First-principles data

Formula, Functional, Remark, Resistance–area product (RA) [fΩ m²], Electron reflection coefficient R (mean) [%], Ballistic Landauer conductance per unit area [×10¹⁵ S/m²]
Σ35 (513)[11-2] symmetric tilt grain boundary in bcc Ta, PBEsol + SOC + Landauer transport, the same calculation in r2SCAN missed its lab check; may depend on the cell's size, 0.955, 62.8, 0.6574
Σ3 (111)[1-10] symmetric tilt grain boundary in CsCl-type IrAl, r2SCAN + Landauer transport, this method missed its lab check on pure metals' clean boundaries; may not be converged, 9.51, 74.7, 0.07853